formula; space group; system; theory; remark; result
NH2 adsorbed on Mo(110) already carrying 1.7 C6H6 adsorbates per square nanometre; -; A = 1.75 nm²; rev-vdW-DF2; -; "net Bader charge on the adsorbate -0.53 e; work function change on adsorption -0.05 eV; highest harmonic wavenumber of the adsorbate 3391 cm-1"
the reaction CH3CH2CH2CH2* → CH3CH2CH2CH* + H* on Ru(10-11); -; -; RPBE//rev-vdW-DF2; -; activation barrier from the adsorbed reactant 0.37 eV
SiO2(101) (α-cristobalite) with 4.9 F nm⁻²; -; ligand transfer F* + AlCl(CH3)2 → Cl* + AlF(CH3)2, which hands Cl to a top Si atom (originally bonded to 3 O and 1 F), cell area 1.63 nm²; rev-vdW-DF2//r2SCAN+rVV10; "r2SCAN+rVV10 missed its lab check on barriers; a higher saddle may lie on the way; the by-product is still bonded; the saddle covers only part of the step"; reverse barrier (from the adsorbed products) 0.13 eV
2H-tungsten disulfide; P63/mmc; zinc substituting for tungsten, under the most favourable growth conditions for the dopant, Δμ_Zn = -1.95 eV and Δμ_W = -2.74 eV relative to the elemental phases; r2SCAN+rVV10 with HSE06 band edges; not checked against measurements; formation energy with Fermi level at valence band top (charge 0) 4.27 eV
paolovite (Pd2Sn); -; geometry optimized at the r²SCAN level, axis convention b < a < c; HSE06 + Boltzmann transport with a constant mean free path; "the same calculation in r2SCAN missed its lab check; a component's sign depends on the scattering that is assumed"; "ordinary weak-field Hall coefficient at 295 K (negative if electron-like) (field along a) -0.945 ×10⁻¹⁰ m³/C; ordinary weak-field Hall coefficient at 295 K (negative if electron-like) (field along b) -2.17 ×10⁻¹⁰ m³/C; ordinary weak-field Hall coefficient at 295 K (negative if electron-like) (field along c) -0.268 ×10⁻¹⁰ m³/C; ordinary weak-field Hall coefficient at 295 K (negative if electron-like) (averaged over directions) -1.13 ×10⁻¹⁰ m³/C"
O_Ir defect 0.6 Å beneath the Si-terminated (011) surface of IrSi; -; unit cell with b < a < c, O leaves the site during geometry optimization; RPBE on rescaled rev-vdW-DF2 geometries; the same calculation in rev-vdW-DF2 missed its lab check on pure metals; "substitution energy (O taken from gaseous H2O minus H2, Ir returned to solid Ir) 0.90 eV; segregation energy (from the like site 3.5 Å deep, negative if this site is favored) -1.40 eV"
wz-AlN:Zn,Ti with 25% Zn and 25% Ti as percentages of all cation sites; -; 0 GPa, one Al24Zn12Ti12N48 quasirandom supercell, lowest of the unconstrained ferroelectric switching paths found, 48 formula units; LDA; "not checked against measurements; may be too low"; switching barrier 74.4 meV per formula unit
zircon (ZrSiO4); -; vacant oxygen site, most favourable atomic arrangement for each defect charge; HSE06; not checked against measurements; "relaxation volume (charge -1, Fermi level at the valence band top) 0.3 Å³; relaxation volume (charge -1, Fermi level at the conduction band bottom) -4.1 Å³"
amorphous Ga-Zn mixed oxide with a molar Ga-to-Zn ratio of 1:2; -; "Ga atom (bonded to 4 O; 3.92 Å from the defect) at an O vacancy holding one H (charge -1; as H on metal; the missing O was bonded to 4 Zn; nearest metals Zn at 1.6 Å, Zn at 1.8 Å, Zn at 1.9 Å, Zn at 2.1 Å and Zn at 2.9 Å)"; HSE06 on r2SCAN geometries; "such values missed their lab check; a learned potential made the glass; it may ionize in a larger cell; metals trap two of the electrons, and in HSE06 such forms are almost never as stable as charge +1"; quadrupole coupling C_Q of ⁷¹Ga 18.0 MHz
4H-silicon carbide; -; aluminum substituting for carbon, 4H, hexagonal carbon site, -1 charge state, electron-phonon scattering neglected, isotropic average; r2SCAN + T-matrix and Boltzmann transport; "this method missed its lab check on dopants that give free carriers; the defect's scattering is probably a little low"; "threshold defect concentration (lowering the lattice thermal conductivity at 300 K by 10%) 4.5e+18 cm⁻³; threshold defect concentration (lowering the lattice thermal conductivity at 300 K by 50%) 9e+19 cm⁻³"
Ga-N bond-breaking step in wet etching of GaN (modeled by the Ga(OH)2(H2O)-NHGa(OH)2(H2O) cluster) by liquid water; -; microsolvated by 3 additional waters, hydrolysis in pure water; r2SCAN-D4/SMD//B3LYP-D4; "this method missed its lab check; the metal has fewer neighbors than in many solids, so may react far more easily than its film; the metal may hold too few waters; ωB97M-V's barriers on metals are below measured ones; forms with a further bridge, which can be much lower, were left out"; "Gibbs energy barrier at 25 °C (largest rise from the reactants or any minimum reached first) 59.6 kJ/mol; log10 of the Eyring rate per bond in s⁻¹ (25 °C, in pure water) 2.3"
regular homopolar Ge-Ge bond near the GeO2/Ge(001) interface; -; 1.1 Å into the Ge from interface 1, total charge 0, reaction: Ge-Ge + H2 → Ge-H + H-Ge; HSE06 + transition-state theory with a kT/h prefactor; "one path at one site in one model; the reactants have a lower arrangement; not checked against measurements"; "log10 of the zero-point-corrected forward rate per second (at 125 °C) -14.1; log10 of the zero-point-corrected forward rate per second (at 400 °C) -2.9"
InGaZnO4 in the amorphous state; -; "Zn atom (neighbours O at 1.90, 1.97 and 2.03 Å; H at 1.71 Å; nearest metal Ga at 2.93 Å; 1.71 Å from the defect) at an O vacancy holding two H (charge 0; as two H on metals; the missing O was bonded to 2 In, 1 Ga and 1 Zn; nearest metals In at 2.1 Å, Zn at 2.2 Å, Ga at 2.3 Å, In at 2.6 Å and Zn at 3.0 Å)"; r2SCAN; "such values missed their lab check; a learned potential made the glass"; "quadrupole coupling C_Q of ⁶⁷Zn -22.0 MHz; field-gradient asymmetry η 0.49"
hydroxylated (0001) surface of α-Al2O3 with a bridging OH density of 15.3 nm⁻²; -; intact adsorbed hexafluoroacetylacetone (enol), adsorption density 0.73 nm⁻²; r2SCAN on r2SCAN+rVV10 geometries; at best metastable, as a reacted form is lower; shift of the vacuum level by the adsorbate (relative to the adsorbate-free surface) 0.12 eV
isolated neutral Ar–Kr diatomic system; -; lowest-energy state found, zero impact parameter, as a function of c.m. collision energy; scalar-relativistic MP2; the same calculation in r2SCAN missed its lab check on noble gases' repulsion below 80 eV; "distance of closest approach (at 1 eV) 2.539 Å; distance of closest approach (at 3 eV) 2.224 Å; distance of closest approach (at 10 eV) 1.847 Å; distance of closest approach (at 30 eV) 1.469 Å; distance of closest approach (at 100 eV) 1.084 Å; distance of closest approach (at 300 eV) 0.796 Å"
interstitial H near the interface of amorphous HfO2 on amorphous In2O3; -; 6.8 Å into the amorphous In2O3 from interface 2, bonded to 1 O at charge +1, bonded to 2 In at charge -1; HSE06; "one site in one model; one charge is only metastable; not converged with the cell's size; this method missed its lab check"; "transition level above valence band of amorphous In2O3 (+1/0) 5.95 eV; transition level below conduction band of amorphous In2O3 (+1/0) -3.91 eV; transition level above valence band of amorphous HfO2 (+1/0) 6.06 eV; transition level below conduction band of amorphous HfO2 (+1/0) -0.50 eV"
aqueous conversion of [RuF2(OH)2(H2O)2] (octahedral, triplet) to [RuF2(OH)2(H2O)2] (octahedral, singlet); -; -; LC-ωPBE-D3(BJ)/SMD//B3LYP-D4 with no outer waters; not checked against measurements; standard Gibbs energy change at 25 °C 54.1 kJ/mol
amorphous HfO2 surface with an OH density of 6.7 nm⁻²; -; reaction O-H* + Ru(EtCp)(NC4H4) → O-Ru(NC4H4)* + EtCpH (Ru(EtCp)(NC4H4) = (ethylcyclopentadienyl)(pyrrolyl)ruthenium), supercell area of 1.19 nm²; HSE06-D3(BJ)//r2SCAN+rVV10; "not checked against measurements; one patch of a glass that a learned potential made"; "reaction energy (from the separated reactants to the adsorbed products) -0.22 eV; reaction energy (from the separated reactants to the separated products) 0.91 eV; desorption energy of the gaseous product 1.13 eV"
boron arsenide; F-43m; (111) coherent twin boundary, rotation twin, with 10×10²⁰ conduction electrons per cubic centimetre; r2SCAN; not checked against measurements; fault energy 33.0 mJ/m²
Ir3Si; I4/mcm; r2SCAN structure; r2SCAN+SOC + Boltzmann transport with a constant mean free path; not checked against measurements; "transverse orbital magnetoresistance Δρ/ρ (averaged over three axes, with field times mean free path at 100 T nm) 1.8 %; transverse orbital magnetoresistance Δρ/ρ (averaged over three axes, with field times mean free path at 1000 T nm) 44 %; longitudinal orbital magnetoresistance Δρ/ρ (averaged over three axes, with field times mean free path at 100 T nm) 0.66 %; longitudinal orbital magnetoresistance Δρ/ρ (averaged over three axes, with field times mean free path at 1000 T nm) 16 %"
initially clean RuAl(110) after adsorption of 8.0 F atoms per nm²; -; reaction 1/2 F2(g) → F(surface), cell area 1.00 nm²; r2SCAN+rVV10; "this method missed its lab check; a rebuilt layer, which a real surface needn't reach; r2SCAN+rVV10's magnetism here may be an artefact"; "mean reaction energy (from zero up to this coverage) -4.26 eV; mean reaction energy (from 4.0 per nm² up to this coverage) -4.54 eV"
gas-phase reaction Hf(CH3O)(MeCp)2(CH3) + SiH3OH → Hf(OSiH3)(MeCp)2(CH3) + CH3OH; -; "second reactant: a molecular model of a lone silanol, in its smallest model; surface modeled: silica"; PW6B95-D3(BJ)//ωB97X-D3(BJ); not checked against measurements; activation enthalpy at 298 K (from separated reactants, singlet path) -9.4 kJ/mol
organosilicate glass (SiCOH) with 25% of its bridges as Si-CH2-Si (Si32C16O48H32 model); -; reaction Si-C + H2 → Si-H + H-C of one molecule with one Si-C bond, at a typical Si–C linkage of 1.87 Å, target Si bonded to 1 O and 3 C, leaving C to 2 H and 2 Si, with Si–C–X angles of 109°, 110° and 116°; PBE0-D3(BJ) on r2SCAN+rVV10 geometries; the glass is a bond-switching model; "theoretical gap of the cell at Γ (before the molecule comes) 7.01 eV; theoretical gap of the cell at Γ (with the molecule beside it, before it reacts) 7.07 eV; theoretical gap of the cell at Γ (at the transition state) 5.79 eV; theoretical gap of the cell at Γ (in the product) 7.03 eV"
oxygen vacancy (V_O) in the vicinity of the Al2O3/Si(001) interface; -; Al2O3/Si(001) interface 1 (upper Si face), 1.4 Å into the a-Al2O3, site coordinated by 2 Al and 1 Si; TASK; "one site in one model; a nearby site is lower; a lower state of another sort isn't counted; the same calculation in HSE06 missed its lab check"; transition level above valence band of Si (+1/0) 0.49 eV
gas-phase reaction Ge(NMe2)4 → Ge(NMe2)3 + NMe2; -; -; a collision-limit estimate on ωB97M-V//PBE0-D3(BJ); not checked against measurements; "log10 of an upper bound on the high-pressure rate constant in s⁻¹ (200 °C) -12.7; log10 of an upper bound on the high-pressure rate constant in s⁻¹ (300 °C) -6.8; log10 of an upper bound on the high-pressure rate constant in s⁻¹ (400 °C) -2.7"
P21/c Hf0.5Zr0.5O2 with 6.25% of the cations replaced by Si; -; zero external stress, random alloy modelled by one Hf15Zr15Si2O64 SQS; PBEsol; -; "mean static permittivity (at fixed strain) 18.8; lowest principal static permittivity (at fixed strain) 16.2; middle principal static permittivity (at fixed strain) 19.0; highest principal static permittivity (at fixed strain) 21.0"
isolated neutral V–Pt diatomic system; -; lowest-energy electronic state found; scalar-relativistic r2SCAN; -; "highest occupied orbital energy (0.7 Å apart) -4.20 eV; highest occupied orbital energy (0.8 Å apart) -3.77 eV; highest occupied orbital energy (0.9 Å apart) -3.83 eV; highest occupied orbital energy (1 Å apart) -4.12 eV; highest occupied orbital energy (1.1 Å apart) -4.08 eV; highest occupied orbital energy (1.2 Å apart) -3.47 eV"
Si4O5N2 on Si(001); -; Si dangling bond (backed by three Si, a centre of the Pb family) near the interface, 0.9 Å into the Si from interface 1, total charge 0, reaction: Si-H + H′2 → Si-H′ + HH′; RPBE + transition-state theory with a kT/h prefactor; "one path at one site in one model; the same calculation in HSE06 missed its lab check"; "log10 of the zero-point-corrected forward rate per second (at 125 °C) -8.9; log10 of the zero-point-corrected forward rate per second (at 400 °C) 0.3; log10 of the zero-point-corrected reverse rate per second (at 125 °C) -8.7; log10 of the zero-point-corrected reverse rate per second (at 400 °C) 0.3"
amorphous Ta2O5 with 4.7 OH per nm²; -; reaction O-H* + HfCpCl3 → O-Hf(C5H5)Cl2* + HCl (HfCpCl3 = trichloro(cyclopentadienyl)hafnium), 1.27 nm² cell; r2SCAN+rVV10; "this method missed its lab check on barriers; one patch of a glass that a learned potential made; other bonds change too; the slab has a lower form"; transition-state energy (relative to the separated reactants) -1.04 eV
the reaction Al(CH3CH(CH2)CH3)I* → Al(CH3CH(CH2)CH3)* + I* on Al-terminated γ-TiAl(110); -; -; optB88-vdW//rev-vdW-DF2; the same calculation in rev-vdW-DF2 missed its lab check; activation barrier from the adsorbed reactant 0.04 eV
the gas-phase reaction Ge(NiPr2)4 → GeH(NiPr2)3 + iPrN=CMe2; -; -; PBE0-D3(BJ); not checked against measurements; "activation enthalpy at 298 K (one step) 256.4 kJ/mol; activation entropy at 298 K and 1 bar (one step) 7 J/(mol K)"
the reaction RuCl(CO)2* → Ru(CO)2* + Cl* on Ru/Si-terminated CsCl-type RuSi(110); -; -; harmonic transition-state theory on optB88-vdW//rev-vdW-DF2; "the same calculation in rev-vdW-DF2 missed its lab check on barriers; the saddle is mainly another motion than the bond's breaking"; "log10 of the forward rate constant in s⁻¹ (200 °C) 9.5; log10 of the forward rate constant in s⁻¹ (300 °C) 10.1; log10 of the forward rate constant in s⁻¹ (400 °C) 10.5; log10 of the backward rate constant in s⁻¹ (300 °C, per site at unit coverages) 12.3"